Computed values

Within r²SCAN, La8Rh3IrAu4 [R-3m] is found to have a spectral position of the reflectivity minimum of 420 nm and a R at the reflectance dip of 42 %.